Computed values

ωB97M-V/SMD//B3LYP-D4 run on splitting of the silicon–hydrogen bond of SiH(GeH3)(OH)–H (a cluster mimicking SiGe) by the OH⁻ anion in water, 3 added explicit waters, c(etchant) = 1 mol/L, along the associative path (remark: this method missed its lab check) finished: electronic energy change on forming the reactant complex from the isolated reactants = -74.1 kJ mol⁻¹, E_el(TS1, Si-O formation) − E_el(separated reactants) = -28.1 kJ mol⁻¹, relative electronic energy of the first intermediate (adduct, separated reactants = 0) = -64.2 kJ mol⁻¹, electronic energy of TS2 (Si-H bond cleavage) relative to the separated reactants = -21.0 kJ mol⁻¹, electronic energy of the bond-cleaved second intermediate (new substituent at the center) measured from the reactants at infinite separation = -42.1 kJ mol⁻¹, third-step (H transfer) transition-state electronic energy relative to the reactants at infinite separation = -37.6 kJ mol⁻¹
r²SCAN+rVV10//rev-vdW-DF2 run on the reaction HCOOH* → COOH* + H* on Mo(321) precovered with 1.8 acac per nm², 1.67 nm² cell, acac: acetylacetonate (remark: not checked against measurements; the layer has a lower arrangement that the search missed) finished: Δ_rE for separately adsorbed species = -0.95 eV
RPBE at r²SCAN's lattice run on 4H-carborundum, O interstitial complexed with a Ti atom occupying a Si lattice site, 4H polytype, charge +1, Cs symmetry, local vibrational mode: the highest of 2, mainly a stretch of C-O finished: mode frequency (harmonic) = 1174 1/cm
rev-vdW-DF2//r²SCAN+rVV10 run on unpassivated Si(100) with a p(2×2) buckled-dimer reconstruction, reaction TaCl5 → TaCl4* + Cl* (dissociative adsorption), simulation box cross-sectional area: 1.18 nm2 (remark: not checked against measurements) finished: ΔE_ads of the pre-reaction complex (negative when bound) = -1.30 eV, E(product) − E(separated reactants) = -2.26 eV, reaction energy referenced to the separated reactants, for the most favourable site found = -2.33 eV
PBEsol ΔSCF on r²SCAN geometries run on monoclinic zirconium oxide, F atom occupying an O lattice site complexed with a Cl atom occupying an O lattice site, charge 0, on the O site with 3 Zr at 2.05 to 2.16 Å, atom: F with 3 Zr at 2.16 to 2.32 Å, 5 O at 2.51 to 2.74 Å and 1 Cl at 2.59 Å, part of the defect (remark: such values missed their lab check, which had only other elements) finished: F 1s BE shift referenced to the fluorine-on-oxygen defect with charge +1 = -0.49 eV
HSE06 on r²SCAN geometries run on non-crystalline In–Ga–Zn oxide with [In]:[Ga]:[Zn] = 3:1:1, O atom (bonded to 2 In, 1 Ga and 1 Zn; 3.55 Å from the defect) at interstitial H (charge -1; as a hydroxyl; nearest metals In at 2.6 Å, Zn at 2.8 Å, In at 2.8 Å, In at 2.9 Å and In at 3.0 Å) (remark: such values missed their lab check; a learned potential made the glass; it may ionize in a larger cell; metals trap two of the electrons, and in HSE06 such forms are almost never as stable as charge +1; includes a lasting rearrangement of the glass) finished: ¹⁷O NMR quadrupolar coupling parameter C_Q = -2.33 MHz
r²SCAN run on selenium-substituted monoclinic Hf0.5Zr0.5O2, space group P21/c, with Se on 6.25% of anion sites, zero stress, one Hf16Zr16O60Se4 special quasirandom structure (SQS) (remark: not checked against measurements) finished: mean electronic dielectric constant = 5.39
LAK on r²SCAN geometries run on amorphous In-Zn oxide (In:Zn = 2:1), O atom (bonded to 4 In; 2.48 Å from the defect) at interstitial H (charge -1; as H on metal; nearest metals In at 1.7 Å, Zn at 1.8 Å, In at 2.1 Å, In at 3.3 Å and In at 3.4 Å) (remark: such values missed their lab check; a learned potential made the glass; usually not the lowest form at this charge) finished: ¹⁷O NMR quadrupolar coupling parameter C_Q = -1.40 MHz
r²SCAN run on a-InZnO (In:Zn = 5:1), O atom (bonded to 4 In; 3.08 Å from the defect) at interstitial H (charge -1; as a hydroxyl; nearest metals Zn at 2.5 Å, In at 2.6 Å, In at 2.9 Å, In at 2.9 Å and In at 3.0 Å) (remark: such values missed their lab check; a learned potential made the glass; it may ionize in a larger cell; metals trap two of the electrons, and in HSE06 such forms are almost never as stable as charge +1) finished: ¹⁷O NMR quadrupolar coupling parameter C_Q = 1.74 MHz, asymmetry η_Q of the quadrupole coupling tensor = 0.47
LAK on r²SCAN geometries run on non-crystalline In–Ga–Zn oxide with [In]:[Ga]:[Zn] = 1:1:2, Ga atom (with a share of the trapped electrons; neighbours O at 1.87, 1.93 and 1.93 Å; nearest metal Zn at 2.58 Å; 1.62 Å from the defect) at an O vacancy (charge 0; the missing O was bonded to 1 Ga and 2 Zn; nearest metals Zn at 1.6 Å, Ga at 1.6 Å, Zn at 2.1 Å, Zn at 3.3 Å and Ga at 3.3 Å) (remark: such values missed their lab check; a learned potential made the glass; includes a lasting rearrangement of the glass) finished: gallium-71 quadrupolar coupling C_Q = -21.5 MHz, asymmetry η_Q of the quadrupole coupling tensor = 0.22
PBEsol on HSE06 geometries run on alpha-Al2O3 (R-3c), La on Al's site next to interstitial O, charge +1, spin 1/2, about C1 symmetry, nucleus: La with 11 O at 2.12 to 3.04 Å, part of the defect, 2.56 Å from the atom with the most spin (remark: the isotropic part lacks core polarization) finished: isotropic part of the ¹³⁹La hyperfine tensor = -16.4 MHz, b(¹³⁹La) (A∥ = a_iso + 2b) = -2.29 MHz
LC-ωPBE-D3(BJ)/SMD//B3LYP-D4 run on Si–H bond oxidation in SiH(OH)2-H by aqueous HO2⁻, extra explicit H2O: 3, etchant: 1 mol/L, reaction type: multistep oxidation (remark: this method missed its lab check) finished: Gibbs energy change ΔG for forming the prereaction complex from the separated reactants at 25 °C = -10.5 kJ mol⁻¹, free energy of the Si–O bond-forming transition state TS1 relative to the isolated reactants at 25 °C = 27.1 kJ mol⁻¹, free energy of the adduct intermediate relative to the isolated reactants at 25 °C = 4.9 kJ mol⁻¹, ΔG(25 °C) for separated reactants → TS2 (Si–H and O–O cleavage with H–O formation and H transfer) = 76.3 kJ mol⁻¹, relative free energy of the product complex (PC) at 25 °C, with the sum of the isolated reactants set to zero = -448.4 kJ mol⁻¹
rev-vdW-DF2 with HSE06 band edges run on Ga7AlAs8 (F-43m), P on As's site, an ordered alloy, on the 16e site with 1 Al + 3 Ga neighbours at a mean 2.45 Å, with the pure elements as reservoirs (remark: not checked against measurements) finished: formation energy ΔE_f with the Fermi level at the center of the bandgap = -0.18 eV, most stable charge state with the Fermi level at midgap = 0.00 e
LAK on r²SCAN geometries run on non-crystalline In–Ga–Zn oxide with [In]:[Ga]:[Zn] = 4:1:1, In atom (bonded to 6 O; 3.11 Å from the defect) at interstitial H (charge -1; as a hydroxyl; nearest metals Zn at 2.4 Å, In at 2.5 Å, Zn at 2.7 Å, In at 2.8 Å and In at 3.0 Å) (remark: such values missed their lab check, which had only other elements; a learned potential made the glass; it may ionize in a larger cell; metals trap two of the electrons, and in HSE06 such forms are almost never as stable as charge +1) finished: ¹¹⁵In quadrupolar coupling constant C_Q = -204 MHz
ωB97X-D3(BJ) run on the reactant complex of the gas-phase protolysis WO(OH)2Cl2 + H2O → WO(OH)3Cl + HCl, singlet finished: H–Cl distance (bond formed in the reaction) = 2.76 Å, hydrogen-chlorine bond order from Mayer analysis for the bond that the reaction forms = 0.00
ωB97M-V without VV10//ωB97X-D3(BJ) run on gaseous La(NH2)(OEt)2, name: amidodiethoxolanthanum finished: dipole moment = 2.14 D